{"formula": "NiCaAs2O7", "sg": "P2_1/c", "xc": "r²SCAN+U", "splitting between the top valence band and the next same-spin band [eV]": 0.00}
{"formula": "Cs2GaVCl6", "sg": "Fm-3m", "xc": "r²SCAN+U+rVV10", "splitting between the top valence band and the next same-spin band [eV]": 0.35}
{"formula": "K2Nd2US6", "sg": "C2/m", "xc": "r²SCAN+rVV10", "splitting between the top valence band and the next same-spin band [eV]": 0.05}
{"formula": "URbCl6", "sg": "R-3m", "xc": "r²SCAN+U", "splitting between the top valence band and the next same-spin band [eV]": 0.00}
{"formula": "NaAg2CeCl8", "sg": "P2/m", "xc": "r²SCAN+rVV10", "splitting between the top valence band and the next same-spin band [eV]": 0.13}
{"formula": "RuLiRb2Br6", "sg": "C2/m", "xc": "r²SCAN+rVV10", "splitting between the top valence band and the next same-spin band [eV]": 0.01}
{"formula": "Mn2SiF8", "sg": "C2/m", "xc": "r²SCAN+U", "splitting between the top valence band and the next same-spin band [eV]": 0.33}
{"formula": "EuFr3F6", "sg": "R-3m", "xc": "r²SCAN", "splitting between the top valence band and the next same-spin band [eV]": 0.00, "separation of the valence-band edges of the two spin channels [eV]": 1.69}
{"formula": "Cu2YGdO4", "sg": "P-3m1", "xc": "r²SCAN", "splitting between the top valence band and the next same-spin band [eV]": 0.00}
{"formula": "FeAgCsF6", "sg": "Pnma", "xc": "r²SCAN+U", "splitting between the top valence band and the next same-spin band [eV]": 0.00}
{"formula": "C12H9N2O5PV", "sg": "P2_1/m", "xc": "r²SCAN+rVV10", "splitting between the top valence band and the next same-spin band [eV]": 1.43}
{"formula": "FeTl2Cl3F", "sg": "Immm", "xc": "r²SCAN+U+rVV10", "splitting between the top valence band and the next same-spin band [eV]": 0.64}
{"formula": "KFeSe2O8", "sg": "C2/m", "xc": "r²SCAN+U", "splitting between the top valence band and the next same-spin band [eV]": 0.03}
{"formula": "VCrO3", "sg": "R-3", "xc": "r²SCAN+U", "splitting between the top valence band and the next same-spin band [eV]": 0.00}
{"formula": "CoReO4", "sg": "Cmmm", "xc": "r²SCAN+U", "splitting between the top valence band and the next same-spin band [eV]": 0.61}
{"formula": "Co2GeO3", "sg": "P-1", "xc": "r²SCAN+U", "splitting between the top valence band and the next same-spin band [eV]": 0.34}
{"formula": "Cs2RbCeF6", "sg": "P21/c", "xc": "r²SCAN+U", "splitting between the top valence band and the next same-spin band [eV]": 0.00}
{"formula": "AlCuAgF6", "sg": "P-31c", "xc": "r²SCAN", "splitting between the top valence band and the next same-spin band [eV]": 0.08}
{"formula": "SnInMnCl5", "sg": "C2/c", "xc": "r²SCAN+U+rVV10", "splitting between the top valence band and the next same-spin band [eV]": 0.06}
{"formula": "PuTh2O6", "sg": "P-3m1", "xc": "r²SCAN", "splitting between the top valence band and the next same-spin band [eV]": 0.17}
{"formula": "C2H8Co3O10S2", "sg": "P2_1/c", "xc": "r²SCAN+rVV10", "splitting between the top valence band and the next same-spin band [eV]": 0.16}
{"formula": "Mn2HgK3Cl9", "sg": "P-3m1", "xc": "r²SCAN+U+rVV10", "splitting between the top valence band and the next same-spin band [eV]": 0.00}
{"formula": "Co2RbCsBr8", "sg": "P-1", "xc": "r²SCAN+U+rVV10", "splitting between the top valence band and the next same-spin band [eV]": 0.00}
{"formula": "PdNiMgF6", "sg": "P4_2nm", "xc": "r²SCAN+U", "splitting between the top valence band and the next same-spin band [eV]": 0.15}
{"formula": "Cr3NiNa3S8", "sg": "R-3m", "xc": "r²SCAN", "splitting between the top valence band and the next same-spin band [eV]": 0.00}
{"formula": "Cr2Ti5O13", "sg": "P-1", "xc": "r²SCAN+U", "splitting between the top valence band and the next same-spin band [eV]": 0.24}
{"formula": "EuHP4O12", "sg": "P-1", "xc": "r²SCAN", "splitting between the top valence band and the next same-spin band [eV]": 0.00, "separation of the valence-band edges of the two spin channels [eV]": 0.34}
{"formula": "Pu2AgK3O9", "sg": "P-3m1", "xc": "r²SCAN", "splitting between the top valence band and the next same-spin band [eV]": 0.00}
{"formula": "PaSrS3", "sg": "Pnma", "xc": "r²SCAN", "splitting between the top valence band and the next same-spin band [eV]": 0.00}
{"formula": "TlVBr2F", "sg": "P4/mmm", "xc": "r²SCAN+U+rVV10", "splitting between the top valence band and the next same-spin band [eV]": 0.00}
{"formula": "NpLi3S4", "sg": "P2/c", "xc": "r²SCAN", "splitting between the top valence band and the next same-spin band [eV]": 0.23}
{"formula": "MnBiLi3O6", "sg": "C2", "xc": "r²SCAN+U", "splitting between the top valence band and the next same-spin band [eV]": 0.06}